Q: What does PBE+U give for Na2CoCrO4 (space group C2/c)?
A: The mean atomic volume is 10.2 Å³/atom.

Task: estimate the HSE06 result for In3Ga2P3As2 (space group Imm2) (biaxial ε∥ = -0.75%, (010) plane).
Answer: calculated VBM–CBM gap 1.44 eV

Task: estimate the PBEsol result for ZnPtF6 (space group R-3) ([11-20] axis strained by +1%, remaining dimensions unchanged).
Answer: average nearest-neighbor distance 1.952 Å, shortest bond length from Zn to its first coordination sphere 2.018 Å and distance from Zn to its farthest first-shell neighbor 2.026 Å

Task: estimate the PBE result for CaLaTa2O6 (space group Fm-3m).
Answer: average DOS within approximately ±0.2 eV of the Fermi level 0.346 states/eV per atom, G_Hill 32.43 GPa, E_Hill 92.05 GPa, elastic stiffness constant C11 371.1 GPa, elastic stiffness constant C12 99.16 GPa and elastic stiffness constant C44 4.70 GPa

Q: What does PBE+D3(BJ) give for Cs2Cd2Sb2SeS5 (space group Cm) (remark: doubtful: it includes the strain energy of another functional's geometry)?
A: The formation energy from the elements is -0.69 eV/atom.

Task: estimate the HSE06@PBE result for RbO (space group P63/mmc).
Answer: calculated VBM–CBM gap 4.14 eV

Q: What does rev-vdW-DF2 give for HgPNI2 (space group Amm2) (at 4 gigapascals)?
A: The unit-cell parameter a is 3.793 Å, the lattice constant b is 9.770 Å, the c-axis lattice parameter is 6.927 Å, the ρ is 6.461 g/cm3, the average nearest-neighbor distance is 2.226 Å and the shortest bond length from I to its first coordination sphere is 3.007 Å.

Q: What does CHGNet 0.3.0 (machine-learned potential) give for Ga4As3Sb (space group Pmm2)?
A: The mean atomic volume is 25.2 Å³/atom.